Calculated properties

* LiF(100), ligand transfer F* + GaCl3 → Cl* + GaFCl2, which hands Cl to a top Li atom (originally bonded to 5 F), surface area of 1.18 nm² per cell: r²SCAN+rVV10 (remark: the product has a lower form) new chlorine–lithium bond length in the product 2.32 angstrom